Simulation summary

compound	symmetry	case	theory	remark	result
subsurface nitrogen occupying an interstitial position in Sc-terminated ScSi(010)	-	axes c < a < b, the most weakly bound atom of an adsorbed layer of 5.2 N atoms/nm² (3 per cell), with the others left on the surface, most stable site 2.15 to 4.3 Å deep	rev-vdW-DF2	-	magnitude of the largest host-atom displacement from all N in the simulation cell 0.35 Å; host-lattice strain energy per cell due to all N atoms 1.05 eV
a bilayer of α-In2Se3-type Al2Te3 (fourfold side down) on α-In2Se3-type Al2Te3 (fourfold side up) sliding from AcBbA BcCaB to AcBbA CaAbC stacking	-	sites lettered from the bottom, anions in capitals	optB86b-vdW	not checked against measurements; sensitive to the choice of valence shells	binding energy between the layers 18.60 meV/Å²; theoretical shear strength for interlayer slip 285 MPa
tetragonal-phase Hf0.5Zr0.5O2 (P42/nmc) with substitutional nitrogen on 3.12% of the anion sublattice and 1.56% of oxygen sites left empty as compensating vacancies	-	polar-phase (111) in-plane lattice, ε∥ = 0%, this phase in its lowest-energy epitaxial orientation, single quasirandom Hf16Zr16O61N2 supercell	LDA	not checked against measurements	computed band gap (counting any defect levels) 3.61 eV
H-terminated diamond(100)-(2×1), one H per dimer atom	-	etch step (*C)2(*CH)CH + HCl(g) → (*C)2(*CH)CCl + H2(g) (HCl replacing H), 1.01 nm² surface cell	r²SCAN+rVV10	-	C-Cl distance at the transition state (a bond that the reaction forms) 3.73 Å; H-H distance at the transition state (a bond that the reaction forms) 0.77 Å; scissile Cl–H bond length in the transition structure 2.17 Å; scissile C–H bond length in the transition structure 2.42 Å; transition-state imaginary frequency ν‡ (lower limit) 417 1/cm
baddeleyite (zirconium(IV) oxide)	-	substitutional lithium impurity at the zirconium site (Li_Zr), charge -2, spin 1/2, about C1 symmetry, nucleus: Zr with 7 O at 2.03 to 2.25 Å, 2.17 Å from the atom with the most spin	HSE06	this charge is never the stable one; the sign means little, as η is near 1	⁹¹Zr quadrupole coupling constant CQ 12.9 MHz; EFG asymmetry (Vxx − Vyy)/Vzz 0.91
tetragonal SnO (tin(II) oxide)	P4/nmm, No. 129	litharge structure, in tension along [001], other stresses relaxed	r²SCAN+rVV10	-	gap between the layers (at 0% tensile strain) 2.480 Å; gap between the layers (at 1% tensile strain) 2.523 Å; gap between the layers (at 2.5% tensile strain) 2.587 Å; gap between the layers (at 5% tensile strain) 2.696 Å; gap between the layers (at 5.6% tensile strain) 2.724 Å; gap between the layers (at 6.2% tensile strain) 2.751 Å
β-Si3N4(0001) with 6.0 NH2 and 6.0 NH per nm²	-	etch step (*N)2(*NH)SiCl + HF(g) → (*N)2SiClF···*NH2 (HF adding across the Si-N back bond (to *NH)), 1.50 nm² cell	transition-state theory on HSE06-D3(BJ)//r²SCAN+rVV10 with a CCSD(T) cluster correction	r2SCAN+rVV10 missed its lab check on barriers; a higher saddle may lie on the way	log₁₀[k(25 °C)/s⁻¹] for reaction from the adsorbed complex -19.1; log₁₀[k(250 °C)/s⁻¹] for reaction from the adsorbed complex -5.6; log₁₀[k(600 °C)/s⁻¹] for reaction from the adsorbed complex 1.6
gallium dangling bond back-bonded to three nitrogen atoms near the interface of SiO2 on polar Al0.25Ga0.75N faces	-	0.6 Å into the Al0.25Ga0.75N from interface 1, the metal face, (0001), of Al0.25Ga0.75N against SiO2, total charge 0, reaction: among the atoms of Ga• + HCl, a step that breaks Ga-Cl, Ga-H, Ga-O and Cl-H and forms Al-Cl and O-H	HISS	one path at one site in one model; a more direct path may be much lower; not checked against measurements	activation energy of the forward reaction 0.07 eV; reverse energy barrier 1.06 eV
SiH3 adsorbed on (112)-oriented, Si-terminated tetragonal MoSi2 after prior adsorption of 8.1 Cl atoms/nm²	-	surface cell area 1.24 nm²	rev-vdW-DF2	the surface itself rearranges; the layer rearranges into a higher form than its reference, and a lower one may exist; the layer has a lower arrangement that the search missed; may include a further rebuilding of the surface	shortest bond between an Si atom of the adsorbate and an Si atom of the surface 2.51 Å; minimum adsorbate–surface Si–Mo distance 2.56 Å; minimum adsorbate–surface H–Si distance 1.71 Å; maximum Si-H bond length within the adsorbate 1.66 Å
the aqueous reaction HF + Zr(OH)(OSiH3)3 → SiH3(OH) + ZrF(OH)(OSiH3)2	-	undissociated molecules at 1 mol/L in pure water, no explicit solvent	PBE0-D3(BJ)/SMD//B3LYP-D4	checked against only a few measurements; the continuum hydrates HF too weakly	free-energy change ΔG from reactants to products at 25 °C -33.3 kJ/mol
cubic Y2O3	Ia-3	N on O's site next to Si on Y's site, in its lowest form at each charge	HSE06	not checked against measurements	donor level (+/0) above Ev 2.33 eV; pressure derivative of the (+1/0) level position above the valence-band maximum -12 meV/GPa; shift per unit pressure of the (+1/0) trap depth measured from the conduction band edge, EC − ET 41 meV/GPa
alpha-aluminum(III) oxide	-	substitutional beryllium impurity at the aluminum site (Be_Al), charge +2, spin 3/2, about C3 symmetry, nucleus: Al with 6 O at 1.85 to 1.97 Å, 1.92 Å from the atom with the most spin, mean of 3 alike	HSE06	the sign means little, as η is near 1	²⁷Al quadrupolar coupling constant -3.13 MHz; EFG asymmetry (Vxx − Vyy)/Vzz 0.98
monoclinic HfO2	P21/c	W on Hf's site next to Y on Hf's site, charge 0, spin 1/2, about C1 symmetry, nucleus: Hf with 7 O at 2.04 to 2.23 Å, 3.4 Å from the atom with the most spin	DD-PBE0 on HSE06 geometries	hardly checked against measurements for such a metal; the isotropic part lacks core polarization	isotropic component of the ¹⁷⁷Hf hyperfine tensor 27.2 MHz; ¹⁷⁷Hf anisotropic hyperfine parameter b (A∥ = a + 2b) 0.97 MHz
amorphous In-Zn mixed oxide with a molar In-to-Zn ratio of 5:1	-	In atom (with a share of the trapped electrons; neighbours O at 2.05, 2.19 and 2.34 Å; nearest metal In at 2.97 Å; 2.4 Å from the defect) at interstitial H (charge -1; as a hydroxyl; nearest metals Zn at 2.2 Å, In at 2.4 Å, In at 2.5 Å, In at 2.7 Å and In at 3.1 Å)	HSE06 ΔSCF on r²SCAN geometries	not checked against measurements; a learned potential made the glass; the structure isn't a minimum in HSE06; it may ionize in a larger cell; metals trap two of the electrons, and in HSE06 such forms are almost never as stable as charge +1; includes a lasting rearrangement of the glass; without the cell's charged background, about 0.2 eV higher per unit of positive charge	ΔBE(In 3d) relative to the In mean in the defect-free film -0.30 eV
reactant adduct in the vapor-phase protolysis step RhCl3 + CH3CH2OH → Rh(CH3CH2O)Cl2 + HCl	-	S = 0	ωB97X-D3(BJ)	-	Hirshfeld fragment charge (first reactant) -0.20 e
surface reaction SiH3N(CH3)2* → SiH2N(CH3)2* + H* on CsCl-type RuSi (110), Ru/Si-terminated, carrying 7.2 Cl per nm² beforehand	-	surface cell area 0.97 nm²	harmonic transition-state theory on RPBE//rev-vdW-DF2	the barrier may be too high, as the path starts above the reactants' lowest state; the surface itself rearranges; the layer rearranges into a higher form than its reference, and a lower one may exist; may be too fast, as any rise to the separated fragments isn't counted	log10 of the reactive sticking probability at 300 °C, assuming no blocking by the layer -12.4
Ga3AlP4	P-43m	interstitial O, an ordered alloy, with the pure elements as reservoirs	HSE06	a lower state may be missing; not checked against measurements	formation energy (EF = Eg/2) -1.66 eV; defect charge state q (EF at midgap) 0.00 e; E_form at the VBM (q = 0) -1.66 eV; E_form at the VBM (q = -2) 2.59 eV
gas-phase ligand-exchange reaction Co(CH2CHCH2)(CO)3 + SiCl4 → CoCl(CO)3 + SiCl3CH2CHCH2	-	-	PW6B95-D3(BJ)//ωB97X-D3(BJ) (ωB97X-V for some structures)	not checked against measurements	TS enthalpy at 298 K relative to separated reactants (singlet pathway, step 2 of 2) 161.4 kJ/mol
gaseous La(allyl)3	-	name: tris(allyl)lanthanum	binary-encounter-Bethe (BEB) theory on G0W0 levels//ωB97X-D3(BJ)	not checked against measurements	maximum total electron ionization cross section σ_max 32.1 Å²; electron energy at which the ionization cross section peaks 67 eV
α-cristobalite SiO2(101) with 4.9 single silanols per nm²	-	band of the symmetric Mo-Cl stretch of Cl bonded to Mo (mixed with the Mo-S stretch of SH bonded to Mo; one mode per cell) at the reacting site after the step O-MoCl4* + H2S → O-MoCl3(SH)* + HCl (earlier: MoCl5 binds at O-H and loses Cl as HCl), 1.6 nm² cell	rev-vdW-DF2	not checked against measurements; the product may have lower forms	out-of-plane IR intensity per cell 14 km/mol
cubic Mo3Si (trimolybdenum silicide)	Pm-3n, No. 223	P trapped at a vacancy of Si	PBEsol on rescaled r²SCAN geometries	not checked against measurements	log₁₀(N_vac/N_host) for a trapped P fraction of 0.5 at T = 100 °C -116.5; log₁₀(N_vac/N_host) for a trapped P fraction of 0.5 at T = 400 °C -64.5; log₁₀(N_vac/N_host) for a trapped P fraction of 0.5 at T = 800 °C -40.3
Mo(110) with no preadsorbed species	-	band of the symmetric C-H stretch of CH3 bonded to Si (one mode per cell) at the reacting site after the step SiMe3(NMe2) → SiMe3* + NMe2*, cell area 1.1 nm²	rev-vdW-DF2	such values missed their lab check in r2SCAN+rVV10; the product may have lower forms	harmonic vibrational frequency 2910 1/cm
gas-phase reaction of RhH(PF3)3 with SiH4 giving the oxidative-addition product RhH2(SiH3)(PF3)3	-	-	transition-state theory with Eckart tunneling on ωB97M-V//ωB97X-D3(BJ)	this method missed its lab check on rates; a far lower saddle may exist; overstated, as the saddle lies below the reactants; may be far slower at low pressure	log10(k∞/k_coll) at 100 °C -0.1; log10(k∞/k_coll) at 200 °C -0.6; log10(k∞/k_coll) at 300 °C -1.2; log10(k∞/k_coll) at 400 °C -1.6
reaction Ru(tmm)(CO)3* → Ru(CH2C(CH)CH2)(CO)3* + H* on Al-terminated RuAl(100) precovered with 16.1 H per nm²	-	1.61 nm² cell, tmm: trimethylenemethane	rev-vdW-DF2	this method missed its lab check on clean surfaces' barriers	activation energy (Ea) relative to the adsorbed reactant state 1.28 eV; TS energy shift, covered minus clean surface, gas-referenced -0.69 eV
cubic MgZn7Se8	F-43m, No. 216	substitutional antimony impurity at the magnesium site (Sb_Mg), ordered alloy, at the chemical-potential limit that minimizes the defect formation energy, μ_Sb = 0 eV and μ_Mg = -2.46 eV referenced to the elements	r²SCAN with HSE06 band edges	not checked against measurements	E_form at the VBM (q = +2) -0.26 eV; E_form at the VBM (q = +1) 0.26 eV; E_form at the VBM (q = 0) 2.26 eV; E_form at the VBM (q = -1) 4.79 eV; formation energy (EF = Eg/2) 1.51 eV
[Si(OH)3(SiH2BH3)]⁻ + H2O → [SiH3(BH3)]⁻ + Si(OH)4 (in water)	-	in pure water, 1 M undissociated molecules, continuum solvation only	ωB97M-V/SMD//B3LYP-D4	checked against only a few measurements	free-energy change ΔG from reactants to products at 25 °C -125.7 kJ/mol; reaction electronic energy -107.6 kJ/mol
fluorinated bixbyite In2O3(111), with 3.4 bridging F per nm²	-	surface In atom (bonded to 5 O, and to O of the adsorbate; 1.5 Å below the adsorbate-free surface's top heavy atom; one of 2 alike) beside reacted HCOOH (split into CHO2 (on In) and H (on O)), coverage 0.56 per nm²	r²SCAN ΔSCF on r²SCAN+rVV10 geometries	its lab check passed, but had no case like this; its calibration, in a metal, may not carry over; other products may be lower	In 3d5/2 binding energy (referenced to the vacuum level of the adsorbate-free surface, calibrated to one measured line) 450.17 eV
H_i point defect near the interface of a-La2O3 on a-HfO2	-	site in a-La2O3 at 1.2 Å from interface no. 1, bound to 1 O in the +1 state and to 3 La in the -1 state	HSE06	one site in one model; the H stays a proton, with its electrons on the stack's own atoms	total spin magnetic moment (q = 0) 1 μ_B; nearest-neighbour distance of the H atom (H–O), q = 0 0.984 Å; IAO partial charge on H (charge state 0) 0.30 e; largest atomic Hirshfeld spin population, on La, charge state 0 0.19 μ_B
O-site Cl dopant in amorphous InGaZnO (In/Ga/Zn = 3/2/1)	-	average over sites	HSE06 (relaxed in HSE06)	a learned potential made the glass; not checked against measurements; a lower hop is often missed; one hop doesn't show how mobile it is; the sites that gave a value needn't be typical	lowest single-hop migration barrier of Cl, charge +1 1.78 eV
oxygen vacancy with incorporated hydrogen near the interface between amorphous La2O3 and the amorphous SiO2 beneath it	-	2.4 Å into the a-La2O3 from interface 1	HISS	one site in one model; the glass itself may hold the carrier; the same calculation in HSE06 missed its lab check	E(+1/0) − EV, with EV of amorphous La2O3 4.58 eV
reaction Ni(CH2CHCH)(Cp)* → Ni(Cp)* + CH2CHCH* on Ni/Si-terminated NiSi(010) (axes b < a < c)	-	-	harmonic transition-state theory on RPBE//rev-vdW-DF2	an adsorbate's ring lies on the surface, and has nearly left its metal	lg(k_fwd/s⁻¹) at 200 °C 7.9; lg(k_fwd/s⁻¹) at 300 °C 8.8; lg(k_fwd/s⁻¹) at 400 °C 9.5
ZnF2(101)	-	reaction Zn* + 2 F* + HCl(g) → Zn vacancy + ZnFCl(g) + HF(g) at a top Zn atom (originally bonded to 5 F), 1.32 nm² cell	RPBE//r²SCAN+rVV10	r2SCAN+rVV10 missed its lab check on which materials etch	ΔE_overall per atom removed 1.43 eV